First-principles data

crystal & symmetry & system & theory & step in an electron's potential energy across the fault (going towards the cation face) [eV] \\
\hline
silicon carbide & P6$_{3}$mc & (0001) double Shockley stacking fault (5,1), polytype 6H (Ramsdell), Zhdanov stacking sequence running towards the Si face & LDA on r²SCAN geometries & -0.004 \\
boron nitride & F$\bar{4}$3m & four-layer ABAB-stacked (hexagonal) inclusion on (111), both interfaces combined & LDA on r²SCAN geometries & 0.155 \\
BeO & P63mc & I3 (T2) stacking fault on (0001) & LDA on r²SCAN geometries & -0.267 \\
indium phosphide & P6$_{3}$mc & (0001) extrinsic stacking fault & PBEsol on r²SCAN geometries & -0.031 \\
zinc selenide & F$\bar{4}$3m & (111) CTB, twinned by rotation, not reflection, normal strain −3%, stress held constant and its work counted & LDA on r²SCAN geometries & 0.002 \\
aluminum arsenide & F$\bar{4}$3m & intrinsic stacking fault (ISF) on (111) & PBEsol on r²SCAN geometries & 0.048 \\
zinc sulfide & F$\bar{4}$3m & four-layer ABAB-stacked (hexagonal) inclusion on (111), both interfaces combined & HSE06 on r²SCAN geometries & 0.059 \\
cadmium sulfide & P6$_{3}$mc & T2-type planar fault (I3) lying on (0001) & PBEsol on r²SCAN geometries & -0.068 \\
zinc oxide & P6$_{3}$mc & (0001) I1 intrinsic stacking fault, 3% tensile strain normal to the plane, including the work done against the constant normal stress & HSE06 on r²SCAN geometries & -0.068 \\
gallium phosphide & F$\bar{4}$3m & intrinsic stacking fault (ISF) on (111) & LDA on r²SCAN geometries & -0.018 \\
BeSe & F-43m & intrinsic stacking fault on (111) & HSE06 on r²SCAN geometries & -0.010 \\
aluminum nitride & F$\bar{4}$3m & three-layer twin on (111), both interfaces combined & LDA on r²SCAN geometries & 0.485 \\
gallium arsenide & P6$_{3}$mc & (0001) intrinsic stacking fault with ...ABABCACA... stacking & LDA on r²SCAN geometries & 0.006 \\
cadmium selenide & P6$_{3}$mc & T2-type planar fault (I3) lying on (0001) & PBEsol on r²SCAN geometries & -0.043 \\
cadmium telluride & F$\bar{4}$3m & (111) CTB, twinned by rotation, not reflection, both in-plane axes shortened by 2% & LDA on r²SCAN geometries & -0.004 \\
gallium nitride & P6$_{3}$mc & (0001) I1 intrinsic stacking fault & LDA on r²SCAN geometries & -0.087 \\